DFT (r2SCAN) run on PtTe [No. 166], W atom occupying a Pt lattice site, 1 in 14 finished: density of states within about 0.4 eV of the Fermi level = 0.432 states/eV per atom
HISS run on CdAl11Ni4Pt6Co2 [No. 8] (remark: not the ground state) finished: density of states within about 0.4 eV of the Fermi level = 0.216 states/eV per atom, spin polarisation near the Fermi level = -0.27 %, largest spin moment on one atom = 1.793 μB
hybrid DFT (HSE06) run on antiperovskite Co3MgC [No. 221], Li atom occupying a Mg lattice site, 1 in 8 (remark: doubtful: the cell isn't fully relaxed) finished: density of states within about 0.4 eV of the Fermi level = 0.413 states/eV per atom, spin polarisation near the Fermi level = -67.46 %, net spin moment of the cell = 43.94 μB, largest spin moment on one atom = 1.933 μB
DFT (PBEsol) run on BiIrSr2O6 [No. 2] (remark: not the ground state) finished: density of states within about 0.4 eV of the Fermi level = 0.506 states/eV per atom, spin polarisation near the Fermi level = -20.52 %, shear modulus (Hill average) = 27.18 GPa, Young's modulus (Hill average) = 76.16 GPa, highest zone-centre vibration of the computed cell = 630.8 cm⁻¹, largest spin moment on one atom = 0.531 μB
r²SCAN+rVV10 run on CrMo2NbN4 [No. 156], B atom occupying a N lattice site (next to 6 Mo), 1 in 16 finished: density of states within about 0.4 eV of the Fermi level = 0.469 states/eV per atom
hybrid DFT (HSE06) run on La2Sc2In2O [I4/mmm], neutral O vacancy, 35-atom cell finished: density of states within about 0.4 eV of the Fermi level = 0.398 states/eV per atom
DFT (r2SCAN) run on BiSc2Y2Te3 [No. 65] finished: density of states within about 0.4 eV of the Fermi level = 0.650 states/eV per atom, shear modulus (Hill average) = 31.15 GPa, Young's modulus (Hill average) = 80.23 GPa, energy of mixing from Sc4BiTe3 and Y4BiTe3 in the Cmmm structure = 22.17 meV/atom, Poisson's ratio (Hill average) = 0.288, longitudinal speed of sound in a polycrystal = 4.057 km/s
DFT (PBEsol) run on Hf5Ge3 [No. 193], Nb atom occupying a Hf lattice site (8-fold site), 1 in 20 finished: density of states within about 0.4 eV of the Fermi level = 0.502 states/eV per atom
r²SCAN+D3(BJ) run on HfZr2N [Cmc21], neutral N vacancy, 32-atom cell finished: density of states within about 0.4 eV of the Fermi level = 0.639 states/eV per atom
rVV10 run on Sn4S4Se3Te [No. 6] finished: density of states within about 0.4 eV of the Fermi level = 0.188 states/eV per atom
BEEF-vdW run on RhIrNb2 [No. 123], Ta atom occupying a Nb lattice site, 1 in 16 finished: density of states within about 0.4 eV of the Fermi level = 0.859 states/eV per atom
r²SCAN+SOC run on Ag4SnBi [F-43m], neutral Sn vacancy, 24-atom cell finished: density of states within about 0.4 eV of the Fermi level = 0.342 states/eV per atom
r²SCAN+rVV10 run on CaCu5-type YFe5 [P6/mmm], Sc substituting for Y, 1 in 6 finished: density of states within about 0.4 eV of the Fermi level = 0.738 states/eV per atom, spin polarisation near the Fermi level = -59.99 %, net spin moment of the cell = 72.63 μB, largest spin moment on one atom = 2.842 μB
DFT (PBEsol) run on Cu4Sr2AsSb3 [No. 115], neutral missing Sr atom, 30-atom cell finished: density of states within about 0.4 eV of the Fermi level = 0.336 states/eV per atom
DFT (PBEsol) run on Ru2TaTi [No. 65], neutral missing Ru atom (8-fold site), 24-atom cell finished: density of states within about 0.4 eV of the Fermi level = 0.710 states/eV per atom
rVV10 run on 1T-TiSe2 [No. 164], Ge atom occupying a Ti lattice site, 1 in 9 finished: density of states within about 0.4 eV of the Fermi level = 0.364 states/eV per atom
DFT (PBEsol) run on NbTi4HfN6 [No. 99], neutral Ti on the Nb site, 48-atom cell finished: density of states within about 0.4 eV of the Fermi level = 0.415 states/eV per atom
DFT (PBEsol) run on L12 Pd3Ti, Sb atom occupying a Ti lattice site, 1 in 8 (remark: doubtful: the average over energy may be far from the value at the Fermi level itself, and can even change the other way) finished: density of states within about 0.4 eV of the Fermi level = 0.531 states/eV per atom
SG4 run on SnCd4Se2Te3 [No. 5] finished: density of states within about 0.4 eV of the Fermi level = 0.197 states/eV per atom
DFT (PBEsol) run on AlCo4W [No. 164] finished: density of states within about 0.4 eV of the Fermi level = 1.322 states/eV per atom, spin polarisation near the Fermi level = -5.51 %, largest spin moment on one atom = 0.628 μB
DFT (r2SCAN) run on Al3CoRh2 [No. 123] finished: density of states within about 0.4 eV of the Fermi level = 0.242 states/eV per atom, spin polarisation near the Fermi level = 30.23 %, largest spin moment on one atom = 0.676 μB
HISS run on AlCu7 [No. 225], neutral Al on the Cu site (next to 2 Al and 10 Cu), 32-atom cell finished: density of states within about 0.4 eV of the Fermi level = 0.202 states/eV per atom
DFT (PBEsol) run on Sn3PdBa [No. 107], neutral Pd self-interstitial, 25-atom cell finished: density of states within about 0.4 eV of the Fermi level = 0.327 states/eV per atom
rVV10 run on TaWSe3Te [P3m1], Nb substituting for Ta (next to 3 Se and 3 Te), 1 in 8 (remark: doubtful: the cells may differ in a second way, such as a distortion that only some of them made, so their differences needn't come from the stated change) finished: density of states within about 0.4 eV of the Fermi level = 0.440 states/eV per atom